Simulation summary

With DFT (r2SCAN), we obtain for KHgTl [Pnma] a crystallographic density Dx of 7.46 g/cm3, an energy above the convex hull of competing phases of -12 meV atom⁻¹, a cohesive energy per atom of 1.37 eV atom⁻¹ and an electronic density of states at the Fermi level N(EF) of 0.34 per eV per atom.
With r2SCAN+U, we obtain for Cs2ZnGeO4 [Pc] (no spin) a crystallographic density Dx of 5.38 g/cm3.
Calculations on orthorhombic Fe4La2Sr2O11 [Amm2, #38] with DFT (r2SCAN) yield a crystallographic density Dx of 5.93 g/cm3.
Calculations on Ruddlesden-Popper Co2Sr3O7 with DFT (r2SCAN) yield a crystallographic density Dx of 5.67 g/cm3, an energy above the convex hull of competing phases of 50 meV atom⁻¹, a cohesive energy per atom of 5.04 eV atom⁻¹ and an electronic density of states at the Fermi level N(EF) of 0.39 per eV per atom.
Calculations on cubic PtTcTi2 [Fm-3m, #225] with DFT (r2SCAN) yield a crystallographic density Dx of 10.73 g/cm3, a cohesive energy per atom of 6.14 eV atom⁻¹ and an electronic density of states at the Fermi level N(EF) of 0.82 per eV per atom.
With r2SCAN+rVV10, we obtain for cubic Hg3Cl2 [Pa-3, #205] a crystallographic density Dx of 6.56 g/cm3, an energy above the convex hull of competing phases of 152 meV atom⁻¹ and a cohesive energy per atom of 1.41 eV atom⁻¹.
Calculations on rhombohedral Al3GaEu2 [R-3m, #166] with DFT (r2SCAN) yield a crystallographic density Dx of 5.88 g/cm3, an energy above the convex hull of competing phases of 15 meV atom⁻¹, a cohesive energy per atom of 3.47 eV atom⁻¹ and an electronic density of states at the Fermi level N(EF) of 0.73 per eV per atom.
Calculations on cubic NaNiF3 (sodium nickel fluoride) [Pm-3m, #221] with r2SCAN+U yield a crystallographic density Dx of 3.77 g/cm3.
With DFT (r2SCAN), we obtain for filled skutterudite Co4YbP12 a crystallographic density Dx of 5.55 g/cm3, an energy above the convex hull of competing phases of 69 meV atom⁻¹, a cohesive energy per atom of 4.18 eV atom⁻¹ and an electronic density of states at the Fermi level N(EF) of 0.47 per eV per atom.
Calculations on monoclinic VCrF5 [C2/c, #15] with r2SCAN+U yield a crystallographic density Dx of 3.59 g/cm3 and an energy above the convex hull of competing phases of 50 meV atom⁻¹.
Calculations on rhombohedral HgPtLi4Ge2 [R3m, #160] with DFT (r2SCAN) yield a crystallographic density Dx of 7.91 g/cm3, an energy above the convex hull of competing phases of 10 meV atom⁻¹, a cohesive energy per atom of 3.02 eV atom⁻¹ and an electronic density of states at the Fermi level N(EF) of 0.27 per eV per atom.
With DFT (r2SCAN), we obtain for PbBiSbTe4 [R3m] a crystallographic density Dx of 7.11 g/cm3, an energy above the convex hull of competing phases of 5 meV atom⁻¹ and a cohesive energy per atom of 2.67 eV atom⁻¹.
Calculations on monoclinic LiOH·H2O [Cm, #8] with r2SCAN+D4 yield a crystallographic density Dx of 1.55 g/cm3 and an energy above the convex hull of competing phases of 74 meV atom⁻¹. As measured, LiOH(H2O) (C2/m) has a density of 1.51 g/cm³ (293 K).
Calculations on orthorhombic LuPbO2F [Pnma, #62] with r2SCAN+rVV10 yield a crystallographic density Dx of 9.21 g/cm3, an energy above the convex hull of competing phases of 34 meV atom⁻¹ and a cohesive energy per atom of 5.85 eV atom⁻¹.
With DFT-PBE, we obtain for tetragonal InPt2Y2 [P4/mbm, #127] a crystallographic density Dx of 10.15 g/cm3, an energy above the convex hull of competing phases of 23 meV atom⁻¹, a cohesive energy per atom of 5.44 eV atom⁻¹ and an electronic density of states at the Fermi level N(EF) of 0.64 per eV per atom.
Calculations on Cu3SbS3 [R-3] with DFT (r2SCAN) yield a crystallographic density Dx of 4.87 g/cm3, an energy above the convex hull of competing phases of 103 meV atom⁻¹ and a cohesive energy per atom of 3.51 eV atom⁻¹. In experiments on Cu3SbS3 (skinnerite, P21/c), the density is 5.1 g/cm³ (calculated from X-ray cell).